Calculated properties

Task: estimate the PBEsol result for CdZn₂STe₂ (Cm).
Answer: bulk modulus B 53 GPa

Q: What does SevenNet-0 (machine-learned potential) give for Nb₃TiO₈ (Cmmm)?
A: The bulk modulus B is 222 GPa.

Q: What does PBEsol give for Cu₂AgAl (Fm3̄m)?
A: The bulk modulus B is 139 GPa.

Q: What does PET-MAD-S 1.6 (machine-learned potential) give for In5ScN6 (Cm)?
A: The bulk modulus B is 136 GPa.

Task: estimate the SevenNet-0 (machine-learned potential) result for In₃Ag₅ (Pm).
Answer: bulk modulus B 66 GPa

Q: What does AM05 give for α-quartz SiO2 (P3221)?
A: The bulk modulus B is 29 GPa.
Measurements on it find a bulk modulus of 39 GPa (quartz, 298 K).

Task: estimate the MACE-MPA-0 (machine-learned potential) result for ZnBi₂PbO₆ (R3).
Answer: bulk modulus B 79 GPa

Task: estimate the SevenNet-0 (machine-learned potential) result for KNaGa₂O₄ (P1̄).
Answer: bulk modulus B 113 GPa

Q: What does PBEsol give for TiSiC2 (R3m)?
A: The bulk modulus B is 190 GPa.

Task: estimate the MACE-MPA-0+D3(BJ) (machine-learned potential) result for SnSi₃O₈ (Immm).
Answer: bulk modulus B 262 GPa

Task: estimate the MACE-MPA-0 (machine-learned potential) result for Mn₃SeTe₂ (P3̄m1).
Answer: bulk modulus B 47 GPa

Task: estimate the SevenNet-0 (machine-learned potential) result for LiMgPdSn-type VMnCoAl.
Answer: bulk modulus B 171 GPa

Task: estimate the PET-OMat-S (machine-learned potential) result for CdZn3SeTe3 (P4/mmm).
Answer: bulk modulus B 53 GPa

Q: What does MACE-MPA-0 (machine-learned potential) give for TaOSe (Cmmm)?
A: The bulk modulus B is 134 GPa.

Q: What does PBE give for In2AsSb (P-4m2)?
A: The bulk modulus B is 42 GPa.

Task: estimate the LDA result for Mg3S2Se (I-4m2).
Answer: bulk modulus B 55 GPa